Calculated properties

rev-vdW-DF2//r²SCAN+rVV10 run on clean tungsten (110) surface, reaction Hf(NMe2)4 → Hf(NMe2)3* + NMe2* (Hf(NMe2)4 = tetrakis(dimethylamido)hafnium) at a full inhibitor layer of aniline (bound by aniline → C6H6N* + ½ H2; 2.7 per nm²), 1.48 nm² supercell (remark: not checked against measurements; the inhibitors move aside, over an unknown barrier) finished: transition-state energy (relative to the separated reactants) = 1.00 eV, activation barrier (from the adsorbed state) = 1.82 eV, shift of the transition-state energy by the inhibitor (inhibited less uninhibited surface, each at its best site) = 4.00 eV, reaction energy (from the separated reactants to the adsorbed products) = -0.11 eV
transition-state theory on optB88-vdW//r²SCAN+rVV10 run on bare Ru(0001), reaction Ir(acac)3 → C15H20IrO6* + H* (by C-H scission; Ir(acac)3 = tris(acetylacetonato)iridium) at a full inhibitor layer of (dimethylamino)trimethylsilane (bound by SiMe3(NMe2) → SiC5H14N* + ½ H2; 1.9 per nm²), less one molecule per cell,, 1.57 nm² cell, gas at 10 Pa (remark: not checked against measurements; assumes that the H is carried off; with estimated vibrations) finished: log10 of the net rate per site in s⁻¹, ignoring competing reactions (150 °C) = 4.1, log10 of the net rate per site in s⁻¹, ignoring competing reactions (250 °C) = 4.0, log10 of the net rate per site in s⁻¹, ignoring competing reactions (350 °C) = 3.5
transition-state theory on optB88-vdW//r²SCAN+rVV10 run on amorphous SiO2 surface bearing 4.1 OH groups per nm², reaction AlHMe2 → AlC2H6* + H* (AlHMe2 = hydridodimethylaluminium), 1.45 nm² supercell, gas pressure 10 Pa (remark: r2SCAN+rVV10 missed its lab check on sticking probabilities; one patch of a glass that a learned potential made; the slab has a lower form; with estimated vibrations) finished: log10 of the rate constant of the reaction from the adsorbed state in s⁻¹ (250 °C) = 2.2
transition-state theory on r²SCAN+rVV10 run on hydroxylated monoclinic HfO2(-111) slab with a terminal OH density of 2.3 nm⁻² and a bridging OH density of 2.3 nm⁻², reaction [C4H9S]* + HfCl4 → Cl* + [C4H9S]HfCl3* at a full inhibitor layer of butanethiol (bound by BuSH + OH* → C4H9S* + H2O; 3.8 per nm²), 1.31 nm² supercell, gas pressure 10 Pa (remark: not checked against measurements; from a constrained structure, not a true saddle; in the adsorbed product the ligand only bridges to the surface; the product can fall back, so it assumes a further step that takes 1 s; the top may be a constrained point on the way into the layer; the top of the way in, as none of the reaction's own was located; with estimated vibrations) finished: log10 of the net rate per site in s⁻¹, ignoring competing reactions (150 °C) = 1.9, log10 of the net rate per site in s⁻¹, ignoring competing reactions (250 °C) = 1.2, log10 of the net rate per site in s⁻¹, ignoring competing reactions (350 °C) = -1.0